Calculated properties

Within HISS, trigonal VMo₂S₅Se (P3m1, trigonal) (same cell size and shape as WMo₂S₅Se) is found to have a maximum site-projected spin moment of 1.145 μB.

trigonal TiV₃In₂C₂ (P3m1, trigonal) was studied in optB88-vdW, where its mean density of states in a window of roughly ±0.2 eV centred on EF equals 0.743 states/eV per atom.

trigonal Tl₂Se (P3̄m1, trigonal) (same cell size and shape as In₂Se) was studied in rSCAN (remark: doubtful), where its Fermi velocity averaged over the Fermi surface equals 8.055 10⁵ m/s.

cubic Au₇Cu (Fm3̄m, cubic) was studied in HSE06 hybrid DFT, where its bulk elastic modulus equals 145 GPa.

Within DFT (PBEsol), trigonal FrLi₃S₂ (P3̄m1, trigonal) (biaxial ε∥ = -1%, (101̄0) plane) is found to have a calculated band gap Eg of 2.4 eV.

monoclinic ScAgS₂ (C2, monoclinic) was studied in DFT (PBEsol) (remark: doubtful), where its CBM effective mass equals 0.82 mₑ.

Al2AsSb (P-4m2) (-2.4% biaxial strain in the (001) plane) was studied in r2SCAN meta-GGA, where its out-of-plane strain ε⊥ for the (001) orientation equals 2.217 %.

orthorhombic HfNi₅ (Cmmm, orthorhombic) was studied in PBEsol+SOC, where its mean density of states in a window of roughly ±0.2 eV centred on EF equals 1.012 states/eV per atom.